Q: What does rev-vdW-DF2 on r2SCAN+rVV10 geometries give for one Ir atom on free-standing pristine monolayer 1H-MoS2, at 4% biaxial tension (remark: the same calculation in r2SCAN+rVV10 missed its lab check)?
A: The adsorption energy at the most stable site, relative to the isolated atom (positive = bound) is 4.06 eV and the transition-state energy relative to the isolated atom, for passage through the sheet is -2.73 eV.

Q: What does RPBE on r2SCAN+rVV10 geometries give for lone chromium atom on a free-standing one-layer 1H-WSe2 membrane with one missing Se atom in the top face (remark: the same calculation in r2SCAN+rVV10 missed its lab check)?
A: The adsorption energy at the most stable site, relative to the isolated atom (positive = bound) is 2.11 eV, the transition-state energy relative to the isolated atom, for passage through the sheet is 0.72 eV, the most favourable site energy, adatom on the perfect sheet taken as zero is -1.70 eV and the saddle-point energy for permeation through the sheet, relative to an adatom on the pristine sheet is 1.12 eV.

Q: What does r2SCAN+rVV10 give for one Ta atom on free-standing monolayer 1T-ZrS2 with two S vacancies, one in each face and as close as they can be (remark: this method missed its lab check; includes a lasting relaxation of the sheet; the empty opening is metastable; a lower state that displaces an atom of the sheet isn't counted)?
A: The adsorption energy at the most stable site, relative to the isolated atom (positive = bound) is 6.18 eV, the relative energy of the deepest site (zero: Ta atom in its bulk) is 2.13 eV and the most favourable site energy, adatom on the perfect sheet taken as zero is -0.40 eV.

Q: What does PBEsol on rescaled r2SCAN geometries give for a pair of substitutional copper (replacing aluminum) and interstitial nitrogen atoms in cubic Al in Fm-3m, cubic (separated by 3.38 Å, 2 host atoms adjacent to both, 4 Al around N, 108-site supercell) (remark: not checked against measurements; takes r2SCAN's k-mesh correction, which is too large for this functional; may not be converged with the k-mesh)?
A: The binding energy of the complex (positive if association is favoured) is 0.036 eV.

Task: estimate the HSE06+rVV10 on r2SCAN+rVV10 geometries result for a single Cr atom on free-standing graphene with a single C vacancy (biaxial tension, 6%) (remark: the same calculation in r2SCAN+rVV10 missed its lab check).
Answer: adsorption energy at the most stable site, relative to the isolated atom (positive = bound) 6.84 eV, transition-state energy relative to the isolated atom, for passage through the sheet -5.82 eV, most favourable site energy, adatom on the perfect sheet taken as zero -6.12 eV and saddle-point energy for permeation through the sheet, relative to an adatom on the pristine sheet -5.10 eV

Q: What does PBEsol on rescaled r2SCAN geometries give for the complex formed by two interstitial carbon atoms in cubic Cu in Fm-3m, cubic (supercell of 108 lattice sites, C–C distance 1.34 Å, 3 shared host neighbours, the two C having 4 and 6 Cu neighbours respectively) (remark: not checked against measurements)?
A: The binding energy of the complex (positive if association is favoured) is -0.311 eV.

Task: estimate the PBEsol on rescaled r2SCAN geometries result for the Ti-N pair (Ti on Ir's site and interstitial N) in Ir in Fm-3m (108-site supercell, 4.22 Å apart, sharing 1 host neighbour, N beside 4 Ir) (remark: not checked against measurements).
Answer: binding energy of the complex (positive if association is favoured) 0.058 eV

Task: estimate the RPBE on r2SCAN+rVV10 geometries result for one Au atom on free-standing graphene with a single C vacancy, at 2% biaxial tension (remark: the same calculation in r2SCAN+rVV10 missed its lab check).
Answer: adsorption energy at the most stable site, relative to the isolated atom (positive = bound) 2.21 eV, transition-state energy relative to the isolated atom, for passage through the sheet 0.06 eV, most favourable site energy, adatom on the perfect sheet taken as zero -2.41 eV and saddle-point energy for permeation through the sheet, relative to an adatom on the pristine sheet -0.14 eV

Task: estimate the r2SCAN+rVV10 result for one Mo atom on free-standing monolayer 1H-MoSe2 with one Se vacancy in the upper face (remark: this method missed its lab check).
Answer: adsorption energy at the most stable site, relative to the isolated atom (positive = bound) 3.76 eV, relative energy of the deepest site (zero: Mo atom in its bulk) 2.23 eV and most favourable site energy, adatom on the perfect sheet taken as zero -2.79 eV

Q: What does rev-vdW-DF2 on r2SCAN+rVV10 geometries give for individual Ag atom on a free-standing 1H-MoSe2 membrane with a single-atom Mo vacancy (remark: the same calculation in r2SCAN+rVV10 missed its lab check)?
A: The adsorption energy at the most stable site, relative to the isolated atom (positive = bound) is 3.03 eV and the most favourable site energy, adatom on the perfect sheet taken as zero is -2.34 eV.

Q: What does HSE06+rVV10 on r2SCAN+rVV10 geometries give for one V atom on a free-standing octahedral (1T) SnS2 monolayer missing one S atom from its upper face (remark: the same calculation in r2SCAN+rVV10 missed its lab check)?
A: The adsorption energy at the most stable site, relative to the isolated atom (positive = bound) is 6.13 eV, the transition-state energy relative to the isolated atom, for passage through the sheet is -3.52 eV, the most favourable site energy, adatom on the perfect sheet taken as zero is -2.08 eV and the saddle-point energy for permeation through the sheet, relative to an adatom on the pristine sheet is 0.53 eV.

Q: What does rev-vdW-DF2 on r2SCAN+rVV10 geometries give for Zn single atom + V_S(top) + V_S(bottom), nearest pair, in free-standing 1T-TiS2 monolayer (remark: the same calculation in r2SCAN+rVV10 missed its lab check; the empty opening is metastable)?
A: The adsorption energy at the most stable site, relative to the isolated atom (positive = bound) is 0.74 eV, the transition-state energy relative to the isolated atom, for passage through the sheet is 0.07 eV, the most favourable site energy, adatom on the perfect sheet taken as zero is -0.12 eV and the saddle-point energy for permeation through the sheet, relative to an adatom on the pristine sheet is 0.70 eV.

Q: What does HSE06+rVV10 on r2SCAN+rVV10 geometries give for single Mo atom on freestanding 1H-MoTe2 monolayer with an Te divacancy formed by removing the top and bottom Te atoms of one column (remark: the same calculation in r2SCAN+rVV10 missed its lab check)?
A: The adsorption energy at the most stable site, relative to the isolated atom (positive = bound) is 4.53 eV and the most favourable site energy, adatom on the perfect sheet taken as zero is -3.36 eV.

Q: What does rev-vdW-DF2 on r2SCAN+rVV10 geometries give for single Al atom on suspended 1H-MoS2 monolayer with a 21.8° 5-7 tilt grain boundary having Mo-Mo bonds (remark: the same calculation in r2SCAN+rVV10 missed its lab check)?
A: The adsorption energy at the most stable site, relative to the isolated atom (positive = bound) is 3.50 eV and the most favourable site energy, adatom on the perfect sheet taken as zero is -2.00 eV.

Q: What does HSE06+rVV10 on r2SCAN+rVV10 geometries give for one Au atom adsorbed on free-standing monolayer h-BN with a six-atom (one-ring) hole whose 6 rim atoms are each capped by one H (remark: the same calculation in r2SCAN+rVV10 missed its lab check)?
A: The adsorption energy at the most stable site, relative to the isolated atom (positive = bound) is 0.41 eV, the transition-state energy relative to the isolated atom, for passage through the sheet is 0.43 eV, the most favourable site energy, adatom on the perfect sheet taken as zero is -0.09 eV and the saddle-point energy for permeation through the sheet, relative to an adatom on the pristine sheet is 0.76 eV.

Q: What does r2SCAN+rVV10 give for lone niobium atom on a free-standing one-layer 1H-MoS2 membrane with one missing S atom in the top face (remark: this method missed its lab check)?
A: The adsorption energy at the most stable site, relative to the isolated atom (positive = bound) is 5.55 eV, the transition-state energy relative to the isolated atom, for passage through the sheet is -1.17 eV, the relative energy of the deepest site (zero: Nb atom in its bulk) is 1.21 eV, the relative energy of the pass-through transition state (zero: Nb atom in its bulk) is 5.60 eV, the most favourable site energy, adatom on the perfect sheet taken as zero is -2.90 eV and the saddle-point energy for permeation through the sheet, relative to an adatom on the pristine sheet is 1.49 eV.

Task: estimate the RPBE on r2SCAN+rVV10 geometries result for one K adatom on free-standing monolayer h-BN with a four-atom hole (one N and its three neighbours) whose 6 rim atoms are replaced by O (remark: the same calculation in r2SCAN+rVV10 missed its lab check).
Answer: adsorption energy at the most stable site, relative to the isolated atom (positive = bound) 0.37 eV, transition-state energy relative to the isolated atom, for passage through the sheet 0.02 eV, most favourable site energy, adatom on the perfect sheet taken as zero -0.45 eV and saddle-point energy for permeation through the sheet, relative to an adatom on the pristine sheet -0.06 eV

Q: What does HSE06-D3(BJ) on r2SCAN+rVV10 geometries give for one H atom on free-standing monolayer h-BN with a four-atom hole (one N and its three neighbours) whose 6 rim atoms are replaced by O (remark: barely checked against measurements)?
A: The adsorption energy at the most favorable site (isolated-atom reference, positive if exothermic) is 0.03 eV, the energy relative to ½ H2 (at its deepest site) is 2.23 eV and the energy relative to an adatom on the pristine sheet (at its deepest site) is 0.00 eV.

Q: What does RPBE on r2SCAN+rVV10 geometries give for V (single atom) / free-standing pristine 1L 1H-MoSe2 (remark: the same calculation in r2SCAN+rVV10 missed its lab check)?
A: The adsorption energy at the most stable site, relative to the isolated atom (positive = bound) is 1.79 eV.

Task: estimate the r2SCAN+rVV10 result for lone nickel atom on a free-standing one-layer 1H-WS2 membrane with one missing S atom in the top face (remark: this method missed its lab check).
Answer: adsorption energy at the most stable site, relative to the isolated atom (positive = bound) 4.25 eV, transition-state energy relative to the isolated atom, for passage through the sheet 0.51 eV, relative energy of the deepest site (zero: Ni atom in its bulk) 0.60 eV, relative energy of the pass-through transition state (zero: Ni atom in its bulk) 5.36 eV, most favourable site energy, adatom on the perfect sheet taken as zero -1.25 eV and saddle-point energy for permeation through the sheet, relative to an adatom on the pristine sheet 3.50 eV

Q: What does HSE06+rVV10 on r2SCAN+rVV10 geometries give for one K atom on defect-free freestanding single-layer 1T-HfS2 (remark: the same calculation in r2SCAN+rVV10 missed its lab check)?
A: The adsorption energy at the most stable site, relative to the isolated atom (positive = bound) is 2.66 eV.

Q: What does RPBE on r2SCAN+rVV10 geometries give for Ir/GaSe monolayer with one upper-face Se monovacancy (one Ir atom, no substrate) (remark: the same calculation in r2SCAN+rVV10 missed its lab check)?
A: The adsorption energy at the most stable site, relative to the isolated atom (positive = bound) is 6.85 eV, the transition-state energy relative to the isolated atom, for passage through the sheet is -1.22 eV, the most favourable site energy, adatom on the perfect sheet taken as zero is -5.75 eV and the saddle-point energy for permeation through the sheet, relative to an adatom on the pristine sheet is -0.12 eV.

Q: What does r2SCAN+rVV10 give for Fe adatom on free-standing 1H-WS2 monolayer with a WS_3 vacancy cut from the upper face, one W removed with three of its S neighbours (remark: this method missed its lab check)?
A: The adsorption energy at the most stable site, relative to the isolated atom (positive = bound) is 5.41 eV, the relative energy of the deepest site (zero: Fe atom in its bulk) is -0.53 eV and the most favourable site energy, adatom on the perfect sheet taken as zero is -3.76 eV.

Q: What does HSE06+rVV10 on r2SCAN+rVV10 geometries give for one Ca atom on defect-free freestanding single-layer 1T-PtS2 (remark: the same calculation in r2SCAN+rVV10 missed its lab check)?
A: The adsorption energy at the most stable site, relative to the isolated atom (positive = bound) is 3.07 eV and the transition-state energy relative to the isolated atom, for passage through the sheet is 0.39 eV.